Simulation summary

revPBE predicts that ZrN (P63/mmc) (+1.5% (10-10) biaxial strain) has a calculated VBM–CBM gap of 0.0 eV. In the lab, unstrained ZrN (phase not stated) shows a band gap of 0 eV (metallic, no gap).
LDA predicts that NiAs-type MoN (P63/mmc) (+1% uniaxial strain along [0001], other dimensions held) has a calculated VBM–CBM gap of 0.0 eV. In the lab, unstrained MoN (hexagonal, ordered, P63mc) shows a band gap of 0 eV (a metal, no gap).